Formula	System	Method	Remark	E<sub>slab</sub>+ads − E<sub>slab</sub> − E<sub>ads</sub>,free [eV]
CO<sub>2</sub> on α-cristobalite SiO<sub>2</sub>(101) with 4.9 Si-CH<sub>3</sub>/nm²	adsorbed as the whole molecule, 0.61 per square nanometre	HSE06-D3//r2SCAN+rVV10	not checked against measurements; at best metastable, as a reacted form is lower in r2SCAN+rVV10	-0.22